Simulation summary

When Nb2TaN3 in P-6m2 (+1.5% biaxial strain in the (0001) plane) is calculated with DFT (PBEsol), the average DOS within approximately ±0.4 eV of the Fermi level is 0.146 states/eV per atom.
We ran DFT (PBEsol) on Hf2ZrC2N in P3m1 (under +2.4% of biaxial strain in the (0001) plane) and found that its average DOS within approximately ±0.4 eV of the Fermi level is 0.181 states/eV per atom.
When a neutral Ti-on-Mo antisite in TiMoS2Se2 in P3m1 (24-atom cell) is calculated with DFT-LDA, the average DOS within approximately ±0.4 eV of the Fermi level is 0.518 states/eV per atom.
When Zr8C3N5 in P1 is calculated with DFT (PBEsol), the average DOS within approximately ±0.4 eV of the Fermi level is 0.269 states/eV per atom.
When NiFe3P2 in Pmn2_1 is calculated with WC, the average DOS within approximately ±0.4 eV of the Fermi level is 0.696 states/eV per atom, the spin polarization near EF is -42.16 % and the largest on-site spin moment is 1.537 μB.
We ran DFT (PBE) on a Bi-for-Sn substitution (site 2 of 2) in GeSi2C2Sn in P3m1 (dopant: Bi, 25%) (remark: doubtful) and found that its average DOS within approximately ±0.4 eV of the Fermi level is 0.172 states/eV per atom.
When a neutral vacant N site in Ti4C3N in R-3m (32-atom simulation cell) is calculated with DFT (PBE), the average DOS within approximately ±0.4 eV of the Fermi level is 0.238 states/eV per atom.
We ran PW91 on CuCaP in P6_3/mmc (remark: doubtful) and found that its average DOS within approximately ±0.4 eV of the Fermi level is 0.118 states/eV per atom.
We ran r2SCAN+D3(BJ) on a Sb-for-S substitution (site 2 of 3) in PtSeS in P3m1 (dopant: Sb, 16.7%) and found that its average DOS within approximately ±0.4 eV of the Fermi level is 0.180 states/eV per atom.
When a W-for-Ta substitution in TaHfSi in Fmmm (1/12 substitution) is calculated with revPBE, the average DOS within approximately ±0.4 eV of the Fermi level is 0.549 states/eV per atom.
We ran r2SCAN meta-GGA on a Cd-for-Re substitution in Fe3Re in P6_3/mmc (dopant: Cd, 25%) (remark: doubtful) and found that its average DOS within approximately ±0.4 eV of the Fermi level is 0.913 states/eV per atom, its spin polarization near EF is -16.05 %, its total spin magnetic moment of the cell is 14.9 μB and its largest on-site spin moment is 2.438 μB.
We ran DFT (PBEsol) on an In-for-Ge substitution in Mn2LaGe2 in I4/mmm (1/10 substitution) and found that its average DOS within approximately ±0.4 eV of the Fermi level is 0.723 states/eV per atom, its spin polarization near EF is -24.36 %, its total spin magnetic moment of the cell is 19.66 μB and its largest on-site spin moment is 2.114 μB.
We ran r2SCAN+rVV10 on Si substituting for B in calcite-type FeBO3 in R-3c (25% Si) (remark: not the ground state) and found that its average DOS within approximately ±0.4 eV of the Fermi level is 0.441 states/eV per atom, its spin polarization near EF is -100 %, its total spin magnetic moment of the cell is 19 μB and its largest on-site spin moment is 4.123 μB.
We ran DFT (PBEsol) on rutile-type osmium dioxide and found that its average DOS within approximately ±0.4 eV of the Fermi level is 0.554 states/eV per atom, its ħω_p (directional average) is 3.402 eV, its unscreened plasma energy in the basal plane is 3.426 eV, its Drude plasma energy ħω_p along the c axis is 3.353 eV, its ρ × λ (directional average) is 15.44 10⁻¹⁶ Ω m² and its basal-plane ρλ is 15.22 10⁻¹⁶ Ω m².
We ran DFT (PBEsol) on Ga substituting for Sn (site 3 of 3) in Ni2Au2In3Sn3 in P3m1 (11.1% Ga) and found that its average DOS within approximately ±0.4 eV of the Fermi level is 0.361 states/eV per atom.
We ran vdW-DF-cx on a S-for-Sb substitution in Zn2CaSb2 in P-3m1 (1/12 substitution) and found that its average DOS within approximately ±0.4 eV of the Fermi level is 0.171 states/eV per atom.
We ran r2SCAN meta-GGA on neutral antisite Mo on the Ta sublattice in MoTaS3Se in P3m1 (24-atom simulation cell) (remark: doubtful) and found that its average DOS within approximately ±0.4 eV of the Fermi level is 0.275 states/eV per atom.
When a C-for-B substitution in dicobalt boride in I4/mcm (1/8 substitution) is calculated with DFT (PBE), the average DOS within approximately ±0.4 eV of the Fermi level is 1.019 states/eV per atom, the spin polarization near EF is -51.81 %, the total spin magnetic moment of the cell is 16.85 μB and the largest on-site spin moment is 1.136 μB.
When bct tin in I4/mmm is calculated with DFT-LDA, the average DOS within approximately ±0.4 eV of the Fermi level is 0.552 states/eV per atom.
When LaAuGe in P63mc is calculated with LDA (VWN), the average DOS within approximately ±0.4 eV of the Fermi level is 0.364 states/eV per atom.
We ran rev-vdW-DF2 on a neutral vacant Mo site in MoW4N5 in P-6m2 (40-atom simulation cell) and found that its average DOS within approximately ±0.4 eV of the Fermi level is 0.461 states/eV per atom.
When beta-LiAg in Pm-3m is calculated with AM05, the average DOS within approximately ±0.4 eV of the Fermi level is 0.266 states/eV per atom.
We ran DFT-LDA on HfZrNb2N4 in Pmm2 and found that its average DOS within approximately ±0.4 eV of the Fermi level is 0.371 states/eV per atom.
We ran DFT (PBEsol) on Nb2Ta2C3 in R3m and found that its average DOS within approximately ±0.4 eV of the Fermi level is 0.360 states/eV per atom.